formula; space group; method; compression modulus [GPa]
rhombohedral Pb₇C₃Ge₄; R3m; PET-MAD-S 1.6 (machine-learned potential); 54
orthorhombic Al₂AsSb; C222; DFT-PBEsol; 62
ReFe9; P-6m2; PET-OMat-S (machine-learned potential); 132
orthorhombic SrPbTi₂O₆; Cmcm; MACE-MPA-0 (machine-learned potential); 175